Formula & Space group & System & Method & Remark & Result \\
\hline
added sulfur atom in amorphous TiSi & - & ensemble average over cells, tunneling effects ignored & PBEsol + harmonic transition-state theory on rescaled r²SCAN geometries and vibrations & not checked against measurements; a site's energy may be too low, if the glass itself settled; a most stable site has a host atom moved to another place, and a lower one may have been missed; one hop may have a higher saddle; an unconverged hop may be higher; for H in metallic glasses such barriers are mostly above the measured ones; a learned potential made the glass; may be off by several orders of magnitude & log10 of the diffusivity in m²/s (25 °C) -54.1; log10 of the diffusivity in m²/s (100 °C) -44.6; log10 of the diffusivity in m²/s (400 °C) -27.7 \\
IrO2 & P42/mnm, #136 & C hopping between interstitial positions, in its stable configuration C displaces O and occupies its site, along [001], where diffusion is fastest & r²SCAN+rVV10 + harmonic transition-state theory on rescaled r²SCAN geometries and vibrations & not checked against measurements; most of the impurity would be trapped at vacancies, so a measured diffusivity would be lower & log10 of the diffusivity in m²/s (100 °C) -30.6; log10 of the diffusivity in m²/s (400 °C) -20.0; log10 of the diffusivity in m²/s (800 °C) -15.1; activation energy of diffusion (Arrhenius slope at 400 °C) 1.75 eV; log10 of the diffusion prefactor D0 in m²/s (400 °C) -6.9 \\
V2AlC & P63/mmc, #194 & B hopping between interstitial positions, slowest axis ∥ [001] & r²SCAN + harmonic transition-state theory & not checked against measurements; most of the impurity would be trapped at vacancies, so a measured diffusivity would be lower & log10 of the diffusivity in m²/s (100 °C) -43.2; log10 of the diffusivity in m²/s (400 °C) -26.5; log10 of the diffusivity in m²/s (800 °C) -18.8; activation energy of diffusion (Arrhenius slope at 400 °C) 2.77 eV; log10 of the diffusion prefactor D0 in m²/s (400 °C) -5.8 \\
Ni & Fm-3m, #225 & Br hopping between interstitial positions, FM & PBEsol + harmonic transition-state theory on rescaled RPBE geometries and vibrations & not checked against measurements; the small cell strains the interstitial, raising its energy; the small cell strains the saddle, raising its energy; most of the impurity would be trapped at vacancies, so a measured diffusivity would be lower & log10 of the diffusivity in m²/s (100 °C) -15.6; log10 of the diffusivity in m²/s (400 °C) -12.0; log10 of the diffusivity in m²/s (800 °C) -10.3; activation energy of diffusion (Arrhenius slope at 400 °C) 0.60 eV; log10 of the diffusion prefactor D0 in m²/s (400 °C) -7.5 \\
TiAlN2 & I41/amd, #141 & Ar hopping between interstitial positions, in its stable configuration Ar displaces N and occupies its site, in the direction of fastest diffusion, which lies in the (001) plane & r²SCAN + harmonic transition-state theory & not checked against measurements; the small cell strains the interstitial, raising its energy; the small cell strains the saddle, raising its energy; most of the impurity would be trapped at vacancies, so a measured diffusivity would be lower & log10 of the diffusivity in m²/s (100 °C) -39.1; log10 of the diffusivity in m²/s (400 °C) -24.8; log10 of the diffusivity in m²/s (800 °C) -18.1; activation energy of diffusion (Arrhenius slope at 400 °C) 2.39 eV; log10 of the diffusion prefactor D0 in m²/s (400 °C) -6.9 \\
Pt & Fm-3m, #225 & I hopping between interstitial positions, via a kick-out step in which I replaces a lattice Pt atom & PBEsol + harmonic transition-state theory on rescaled r²SCAN geometries and vibrations & not checked against measurements; run without spin, though r2SCAN would give the crystal moments; the small cell strains the interstitial, raising its energy; the small cell strains the saddle, raising its energy; one saddle of the network is mostly a move of host atoms, with an assumed prefactor; most of the impurity would be trapped at vacancies, so a measured diffusivity would be lower & log10 of the diffusivity in m²/s (100 °C) -14.6; log10 of the diffusivity in m²/s (400 °C) -10.8; log10 of the diffusivity in m²/s (800 °C) -9.2; activation energy of diffusion (Arrhenius slope at 400 °C) 0.62 eV; log10 of the diffusion prefactor D0 in m²/s (400 °C) -6.2 \\
added oxygen atom in amorphous Ti38B25N37 & - & ensemble average over cells, tunneling effects ignored & r²SCAN + harmonic transition-state theory & not checked against measurements; a cell of the glass isn't fully settled; the settled glass's own saddles weren't calculated, which makes the barrier unsure; mostly host atoms move at a saddle, so the prefactor is poor; a most stable site has a host atom moved to another place, and a lower one may have been missed; a site's energy may be too low, if the glass itself settled; for H in metallic glasses such barriers are mostly above the measured ones; a learned potential made the glass; may be off by several orders of magnitude & log10 of the diffusivity in m²/s (25 °C) -63.7; log10 of the diffusivity in m²/s (100 °C) -52.3; log10 of the diffusivity in m²/s (400 °C) -32.0 \\
Ti2N & P42/mnm, #136 & B hopping between interstitial positions, in the (001) plane, where transport is slowest & RPBE + harmonic transition-state theory on rescaled r²SCAN geometries and vibrations & not checked against measurements; one saddle of the network is mostly a move of host atoms, with an assumed prefactor & log10 of the diffusivity in m²/s (100 °C) -40.3; log10 of the diffusivity in m²/s (400 °C) -25.7; log10 of the diffusivity in m²/s (800 °C) -18.9; activation energy of diffusion (Arrhenius slope at 400 °C) 2.43 eV; log10 of the diffusion prefactor D0 in m²/s (400 °C) -7.5 \\
Ru2Al3 & I4/mmm, #139 & Ar hopping between interstitial positions, along the fastest diffusion direction, in the (001) plane & PBEsol + harmonic transition-state theory on rescaled r²SCAN geometries and vibrations & not checked against measurements; the small cell strains the interstitial, raising its energy; the small cell strains the saddle, raising its energy; a lower path may have been missed; most of the impurity would be trapped at vacancies, so a measured diffusivity would be lower & log10 of the diffusivity in m²/s (100 °C) -14.2; log10 of the diffusivity in m²/s (400 °C) -10.9; log10 of the diffusivity in m²/s (800 °C) -9.3; activation energy of diffusion (Arrhenius slope at 400 °C) 0.56 eV; log10 of the diffusion prefactor D0 in m²/s (400 °C) -6.7 \\
added oxygen atom in amorphous Ta50C25N25 & - & ensemble average over cells, tunneling effects ignored & RPBE + harmonic transition-state theory on rescaled r²SCAN geometries and vibrations & not checked against measurements; a saddle's energy may be too low, if the glass itself settled; a most stable site has a host atom moved to another place, and a lower one may have been missed; mostly host atoms move at a saddle, so the prefactor is poor; for H in metallic glasses such barriers are mostly above the measured ones; a learned potential made the glass; may be off by several orders of magnitude & log10 of the diffusivity in m²/s (25 °C) -46.8; log10 of the diffusivity in m²/s (100 °C) -38.7; log10 of the diffusivity in m²/s (400 °C) -24.4 \\
an extra C atom in amorphous Ta4N5 & - & mean over cells, no tunneling & RPBE + harmonic transition-state theory on rescaled r²SCAN geometries and vibrations & not checked against measurements; a most stable site has a host atom moved to another place, and a lower one may have been missed; an unconverged hop may be higher; a cell of the glass isn't fully settled; the settled glass's own saddles weren't calculated, which makes the barrier unsure; for H in metallic glasses such barriers are mostly above the measured ones; a learned potential made the glass; may be off by several orders of magnitude & log10 of the diffusivity in m²/s (25 °C) -72.6; log10 of the diffusivity in m²/s (100 °C) -59.3; log10 of the diffusivity in m²/s (400 °C) -35.9 \\
Ti5Si3 & P63/mcm, #193 & Ar hopping between interstitial positions, along [001], the fastest diffusion direction & r²SCAN+rVV10 + harmonic transition-state theory on rescaled r²SCAN geometries and vibrations & not checked against measurements; one saddle of the network is mostly a move of host atoms, with an assumed prefactor & log10 of the diffusivity in m²/s (100 °C) -37.5; log10 of the diffusivity in m²/s (400 °C) -23.8; log10 of the diffusivity in m²/s (800 °C) -17.5; activation energy of diffusion (Arrhenius slope at 400 °C) 2.27 eV; log10 of the diffusion prefactor D0 in m²/s (400 °C) -6.8 \\
Ti & P63/mmc, #194 & N hopping between interstitial positions, slowest axis ∥ [001] & PBEsol + harmonic transition-state theory on rescaled r²SCAN geometries and vibrations & the same calculation in r2SCAN missed its lab check on diffusivities & log10 of the diffusivity in m²/s (100 °C) -38.1; log10 of the diffusivity in m²/s (400 °C) -23.7; log10 of the diffusivity in m²/s (800 °C) -17.1; activation energy of diffusion (Arrhenius slope at 400 °C) 2.39 eV; log10 of the diffusion prefactor D0 in m²/s (400 °C) -5.9 \\